Q: What does SevenNet-0 (machine-learned potential) give for TiV5C3 (R3) (remark: doubtful: the cell is unstable against strain in DFT)?
A: The B_0 is 166 GPa.

Task: estimate the r2SCAN meta-GGA result for ScAsS2 (P1).
Answer: B_0 30 GPa

Task: estimate the GGA-PBEsol result for LiCdAlTe3 (Cm).
Answer: B_0 32 GPa

Q: What does GGA-PBEsol give for Sr2NiP (Amm2)?
A: The B_0 is 42 GPa.

Task: estimate the PET-MAD-S 1.6+D3(BJ) (machine-learned potential) result for Cd2AsAt (I-42d).
Answer: B_0 33 GPa

Task: estimate the HSE06 hybrid DFT result for WRu3C4 (R3m).
Answer: B_0 231 GPa

Q: What does PET-OMat-S (machine-learned potential) give for MgWSe4 (P2/c)?
A: The B_0 is 49 GPa.

Experimentally, NaBr (Fm-3m) has a bulk modulus of 19.9 GPa (rocksalt, 293 K).
Q: What does DFT-LDA give for rock-salt NaBr (Fm-3m)?
A: The B_0 is 26 GPa.

Task: estimate the GGA-PBEsol result for GaAu2Sb (R-3m).
Answer: B_0 98 GPa

Task: estimate the PET-MAD-S 1.6 (machine-learned potential) result for ZrCuPdAl (F-43m).
Answer: B_0 142 GPa

Q: What does MACE-MPA-0 (machine-learned potential) give for Ca4Mg4Sn3Ge (I4mm)?
A: The B_0 is 41 GPa.

Task: estimate the r2SCAN meta-GGA result for InAlPSb (P2221).
Answer: B_0 61 GPa